{"formula": "Si: the Si(001) surface with 1 Br, 1 Cl and 2 H added, structure 71cc8a", "xc": "PBEsol", "energy from the start [eV]": -2.11}